compound, space group, theory, result
K₂MnP₂S₆, "P2₁/c, #14", r²SCAN+rVV10, normalized first moment of the occupied S 3p projected density of states about the VBM -2.69 eV
La(SH)₃, "P6₃/m, #176", r²SCAN, normalized first moment of the occupied S 3p projected density of states about the VBM -2.52 eV
Cs₃Np₂Cl₉, "R3̄c, #167", r²SCAN+U, normalized first moment of the occupied Cl 3p projected density of states about the VBM -2.99 eV
KLuBeS₃, "Cmcm, #63", r²SCAN, normalized first moment of the occupied S 3p projected density of states about the VBM -1.99 eV
KLiInI₃, "P2₁/m, #11", r²SCAN+rVV10, normalized first moment of the occupied I 5p projected density of states about the VBM -1.97 eV
Tl₃Mn₂PdCl₉, "P3̄m1, #164", r²SCAN+U+rVV10, normalized first moment of the occupied Pd 4d projected density of states about the VBM -1.92 eV; number of electrons in occupied 3p states per Cl atom 5.5; normalized first moment of the occupied Cl 3p projected density of states about the VBM -2.38 eV
RbTlCdCl₆, "P312, #149", r²SCAN+rVV10, normalized first moment of the occupied Cd 4d projected density of states about the VBM -6.16 eV; number of electrons in occupied 3p states per Cl atom 5.5; normalized first moment of the occupied Cl 3p projected density of states about the VBM -1.02 eV
PbMn₅Cl₁₂, "C2/m, #12", r²SCAN+U+rVV10, normalized first moment of the occupied Cl 3p projected density of states about the VBM -2.48 eV
CsAcSnS₄, "P2₁/m, #11", r²SCAN+rVV10, normalized first moment of the occupied Sn 5s projected density of states about the VBM -8.10 eV; number of electrons in occupied 5p states per Sn atom 2.0; number of electrons in occupied 3p states per S atom 4.7; normalized first moment of the occupied S 3p projected density of states about the VBM -1.62 eV
CaGdCuS₃, "Cmcm, #63", r²SCAN, normalized first moment of the occupied S 3p projected density of states about the VBM -2.90 eV
Ga3PTe3, Cm, r²SCAN+rVV10, normalized first moment of the occupied Te 5s projected density of states about the VBM -11.67 eV; number of electrons in occupied 5p states per Te atom 4.2; normalized first moment of the occupied Te 5p projected density of states about the VBM -3.30 eV
Na₃Cr₂SbTe₆, "C2/m, #12", r²SCAN+rVV10, normalized first moment of the occupied Te 5s projected density of states about the VBM -11.19 eV; number of electrons in occupied 5p states per Te atom 4.7; normalized first moment of the occupied Te 5p projected density of states about the VBM -2.68 eV
Ga₃AsTe₃, "Pmn2₁, #31", r²SCAN+rVV10, normalized first moment of the occupied As 4p projected density of states about the VBM -4.15 eV; number of electrons in occupied 5s states per Te atom 1.7; normalized first moment of the occupied Te 5s projected density of states about the VBM -11.65 eV; number of electrons in occupied 5p states per Te atom 4.2; normalized first moment of the occupied Te 5p projected density of states about the VBM -3.24 eV
Cu₆MnTaS₈, "P4̄m2, #115", r²SCAN, normalized first moment of the occupied S 3p projected density of states about the VBM -3.75 eV
BaAg₂SnTe₃S, "P1, #1", r²SCAN+rVV10, normalized first moment of the occupied S 3p projected density of states about the VBM -3.50 eV
BiMgS₂Cl, "C2/m, #12", r²SCAN, normalized first moment of the occupied Cl 3p projected density of states about the VBM -2.36 eV